Simulation summary

At the PBEsol level, nitrogen at the carbon position (NC) (site 1 of 2) in Si2CGe [P3m1] (1 in 8) shows a substitutional energy of -0.27 eV.
At the PBE+D3(BJ) level, germanium at the aluminum position (GeAl) (site 2 of 4) in Al4Te2SeS [P3m1] (1 in 16) shows a substitutional energy of 1.53 eV.
At the SCAN level, bismuth at the tin position (BiSn) in SnSe2 [I4_1/amd] (1 in 8) (remark: doubtful: it includes the strain energy of another functional's geometry) shows a substitutional energy of 0.96 eV.
At the MACE-MPA-0+D3(BJ) (machine-learned potential) level, Se substituting for P (next to 1 Al and 3 Ga) in AlInGa4P4As2 [Cm] (1 in 12) shows a substitutional energy of -0.15 eV.
At the PBEsol level, lead at the copper position (PbCu) in Cu2CaSrSb2 [P-3m1] (1 in 8) (remark: doubtful: it includes the strain energy of another functional's geometry) shows a substitutional energy of 1.67 eV.
According to MACE-MPA-0 (machine-learned potential), rhodium at the palladium position (RhPd) in PdS2 [Pbca] (1 in 8) (remark: doubtful: it includes the strain energy of another functional's geometry) has a substitutional energy of 0.05 eV.
According to PBEsol, iron at the nickel position (FeNi) in ε-FeSi-type NiSi (1 in 16) has a substitutional energy of -0.79 eV.
According to PBE, Au substituting for Pt in BaPtSi [P213] (1 in 8) has a substitutional energy of 0.85 eV.
At the PBEsol level, nickel at the iridium position (NiIr) in γ-Zn11Ir2 (1 in 4) shows a substitutional energy of -0.05 eV.
At the SevenNet-0 (machine-learned potential) level, As substituting for Ge in SnSiGe2 [P-4m2] (1 in 16) shows a substitutional energy of 0.02 eV.
According to PBE, Zn substituting for Al in θ-Al2Cu [I4/mcm] (1 in 16) has a substitutional energy of 0.33 eV.
According to PBE, tin at the germanium position (SnGe) in GeSiO4 [P-42_1m] (1 in 4) has a substitutional energy of 0.84 eV.
According to PBE, chlorine at the selenium position (ClSe) in CuBiSeO [P4/nmm] (1 in 8) has a substitutional energy of -0.07 eV.
At the PBEsol level, molybdenum at the titanium position (MoTi) in rocksalt TiN (1 in 16) shows a substitutional energy of 3.00 eV.
At the PET-OMAD-S (machine-learned potential) level, phosphorus at the silicon position (PSi) (site 1 of 5) in CSi9 [I-4m2] (1 in 45) shows a substitutional energy of 0.06 eV.
At the revPBE level, selenium at the phosphorus position (SeP) in Al4PAs2Sb [Pmm2] (1 in 4) (remark: doubtful: it includes the strain energy of another functional's geometry) shows a substitutional energy of 0.85 eV.
According to MACE-MPA-0 (machine-learned potential), Al substituting for C (site 2 of 2) in GeC3O8 [C2] (1 in 6) has a substitutional energy of -5.90 eV.
At the PBEsol level, germanium at the manganese position (GeMn) in AlMn3Ir4 [Im-3m] (1 in 12) shows a substitutional energy of -0.47 eV.
At the PBE+D3 level, oxygen at the carbon position (OC) in LiC6 [Cmmm] (1 in 24) (remark: doubtful: it includes the strain energy of another functional's geometry) shows a substitutional energy of 2.01 eV.
At the r²SCAN level, Zn substituting for B in calcite-type GaBO3 (1 in 8) shows a substitutional energy of 6.47 eV.
According to LDA, Ge substituting for P (next to 4 Al) in GaAl4P5 [I-4] (1 in 15) has a substitutional energy of 2.46 eV.
According to PBE, manganese at the copper position (MnCu) in cuprite (Cu2O) (1 in 32) has a substitutional energy of -0.08 eV.
At the TPSS level, tin at the aluminum position (SnAl) in AlNaSi [P4/nmm] (1 in 8) (remark: doubtful: it includes the strain energy of another functional's geometry) shows a substitutional energy of 0.84 eV.
At the PBE+D3(BJ) level, C substituting for Al (next to 1 Al and 3 S) in Al2SeS [P-6m2] (1 in 16) shows a substitutional energy of 5.15 eV.